DFT results

Within PBEsol, a neutral platinum antisite on the cobalt site (Pt_Co) in CoPt2Zr (I4/mmm) (36 atoms per supercell, pure elements as reference) is found to have an E_f of -0.87 eV.

A film with its surfaces parallel to the (110) planes of NiSc (roughly 9 Å in thickness, outermost Ni sites occupied by Pt) was studied in PBEsol, where its density of states within about 0.2 eV of the Fermi energy equals 0.656 states/eV per atom.